polar orthorhombic (Pca21) HfO2 with Ce on 12.5% of the cation sites, (001) film at 0% biaxial strain, one quasi-random Hf28Ce4O64 cell, uniform polarization reversal through the tetragonal structure / r2SCAN+rVV10 / volume per cation site (TS): 34.11 Å3 / calculated band gap E_g (at the transition state): 2.5 eV
gas-phase dissociative ionization e⁻ + GeCl3(hfac) → GeCl2(hfac)⁺ + Cl + 2 e⁻, hfac: hexafluoroacetylacetonato / r2SCAN-D4//ωB97X-D3(BJ) (remark: not checked against measurements) / thermochemical threshold at 0 K: 10.27 eV
wurtzite CdSe (P63mc) with Cl on 1.39% of the Se sites (2.4×10²⁰ cm⁻³), periodic array of neutral dopants, at the undoped r2SCAN+rVV10 lattice / r2SCAN (remark: not checked against measurements) / spin–orbit coupling (SOC) contribution to the Fermi level position above the conduction band bottom for rigid-band filling of the pure host to the same electron density: 0.003 eV
MgAl2O4 spinel (space group Fd-3m), interstitial Co / HSE06 / minimum Co–O interatomic distance in charge state +3: 1.89 Å / minimum Co–O interatomic distance in charge state +2: 1.89 Å / minimum Co–O interatomic distance in charge state +1: 1.97 Å / minimum Co–O interatomic distance in charge state 0: 1.85 Å / minimum Co–O interatomic distance in charge state -1: 1.89 Å
amorphous HfF4, ligand transfer F* + TiCl4 → Cl* + TiFCl3, which hands Cl to a top Hf atom (originally bonded to 6 F), 1.39 nm² cell / r2SCAN+rVV10 (remark: not checked against measurements; one site of one small amorphous model) / adsorption energy of the reactant in the initial state, negative when bound: -0.92 eV / energy change of reaction, separated reactants to products after desorption: -0.03 eV / reaction energy before product desorption, relative to the separated reactants: -0.82 eV / E_des(product): 0.79 eV
N-vacancy–2F complex near the interface of a Si3N4 overlayer on the polar GaN faces, 1.4 Å into the amorphous Si3N4 from interface 2, the N face, (000-1), of GaN against Si3N4 / TASK (remark: one site in one model; shallow levels aren't counted) / stable charge state at the VBM of GaN: 2 e / stable charge q at the GaN conduction-band edge Fermi level position: -1 e
Σ99 (771)[1-10] symmetric tilt grain boundary in fcc Cu, pulled along its normal at 0 K with the lateral lattice held, 66-site bicrystal 2.5 Å across at its narrowest with boundaries 12 Å apart, 450 eV cutoff, strain counted from the clean bicrystal's length, tension positive / r2SCAN (remark: a lower structure of the boundary exists; a rearranged structure's, as it has already given way in part) / normal stress under 9% tensile strain: 9.1 GPa / normal stress under 12% tensile strain: 13.3 GPa / normal stress under 15% tensile strain: 17.0 GPa / normal stress under 18% tensile strain: 19.8 GPa / normal stress under 19.5% tensile strain: 20.9 GPa / normal stress under 20.25% tensile strain: 21.3 GPa
c-Si, B_Si-Si_i associate, net spin 1 μB at charge 0 and 0 μB at charge -1 / r2SCAN (remark: one charge is never the lowest (negative U); this method missed its lab check) / transition level ε(0/-) measured from the VBM: 0.59 eV / transition level ε(0/-) measured down from the CBM: 0.18 eV
bare Ni(111) surface, ordered monolayer of the amine C6H7N (R-NH2 → RNH2*, R = phenyl), 3.21 molecules per nm², 1 per cell / BEEF-vdW on rev-vdW-DF2 geometries (remark: not checked against measurements; uncertain by about 0.2 μB) / coating-induced spin moment change of the ferromagnetic slab: -0.2 μB per molecule
tetragonal SrTiO3(001) in a reconstructed, hydroxylated SrO-terminated form with OH shared between two Sr and lattice OH, after adsorption of 0.8 HCl nm⁻², 1.21 nm² cell / r2SCAN+rVV10 (remark: a rebuilt layer, which a real surface needn't reach; from a provisional projection) / pre-modification mean ICOHP of the back bonds to Sr that survive, at surface O that becomes bonded to 1 added H: -1.12 eV / back-bond strength as mean ICOHP after modification, intact O–Sr bonds of surface O bonded to 1 added H: -0.87 eV
TaN(001)/a-Al2O3/TaN(001) stack with 4.8 extra O atoms per nm², Al atom (bonded to 1 F at 1.71 Å and 3 O at 1.75 to 1.79 Å; bonded to the added F; 3.5 Å into the amorphous Al2O3 from the electrode's outer plane) at interstitial F (2.0 Å into the amorphous Al2O3 from the electrode's outer plane) in a stack / PBEsol ΔSCF on r2SCAN geometries (remark: atoms' shifts narrowly missed their lab check; one small model of the interface; the stack has a lower, rebuilt form; the frozen core made Al's shifts 12% off in test molecules) / Al 2p core-level shift relative to the same atom in the defect-free structure: 0.49 eV / Al 2p initial-state shift referenced to the same atom without the defect: 0.24 eV / Al 2p chemical shift due to final-state effects, relative to the same atom in the defect-free system: 0.25 eV
m-HfO2, Lu_Hf-Lu_Hf associate, charge -1, spin 1/2, about C1 symmetry, nucleus: Hf with 7 O at 2.05 to 2.21 Å, 2.1 Å from the atom with the most spin / PBEsol on HSE06 geometries (remark: this charge is never the stable one) / local spin population from Voronoi analysis: -0.011 electrons
the reaction Rh(CH2CHCH2)(CO)2* → Rh(CH2CHCH2)(CO)* + CO* on Al/Rh-terminated RhAl(110) precovered with 2.0 CH2CHCH2 per nm², 1.01 nm² cell / rev-vdW-DF2 (remark: this method missed its lab check on clean surfaces' barriers) / activation energy (E_a) relative to the adsorbed reactant state: 0.33 eV / transition-state energy referenced to the vapour-phase reactant: -2.49 eV / transition-state destabilization relative to the clean surface, both energies referenced to the gas (positive = less stable): 0.18 eV
solid Pt(C9H12F6NO2)2 (C9H12F6NO2 has SMILES COCCN=C(C)CC([O-])(C(F)(F)F)C(F)(F)F), molecular crystal, space group P-1, 1 formula unit per primitive cell, hypothetical packing copied from the Pd analogue / rev-vdW-DF2 (remark: this method missed its lab check on differences between like compounds; melting and decomposition are ignored; this method overstates metal-organics' vapor pressures, on average over tenfold; this functional's sublimation energies depend on the pseudopotentials) / log10(p_vap/Pa) at 25 °C: -9.0 / log10(p_vap/Pa) at 175 °C: 0.3 / log10(p_vap/Pa) at 225 °C: 2.1 / log10(p_vap/Pa) at 275 °C: 3.6 / solid–vapour equilibrium temperature at 1 Torr: 498 K
free-standing ZrO2 slab (parent phase: tetragonal P42/nmc, orientation: (001), cation layers: 6), indexed on a 3.6 × 3.6 × 5.2 Å cell, with 2 HF taken up on each face per 26 Å² cell / r2SCAN+rVV10 (remark: not checked against measurements; the bare film is only metastable; it may have no barrier to the lower form; sensitive to the arrangement of H; only metastable) / shift in bulk-based ionization potential from the bare-slab value (averaged over both surfaces): -0.06 eV
zinc-blende GaP (space group F-43m, cubic), Cr_Ga, in its lowest form at each charge / HSE06 (remark: not checked against measurements) / relaxation volume ΔV_rel of the 0 charge state: 0.6 Å3 / lowest (most negative or least positive) strain derivative of the formation energy among defect orientations, (001) biaxial tension, q = 0: -42 meV/% / largest (most positive or least negative) strain derivative of the formation energy among defect orientations, (001) biaxial tension, q = 0: 15 meV/% / dE_f/dε for uniaxial stress ∥ [110] (ε > 0 in tension, q = 0, min. over orientations): -56 meV/% / maximum ∂E_form/∂ε over orientations, uniaxial tension along [110] with lateral relaxation, charge state 0: 15 meV/%